DFT (r2SCAN) predicts that rhombohedral AlCo₈Fe₄Si₃ (space group R3̄m) has a formation energy of -0.42 eV per atom.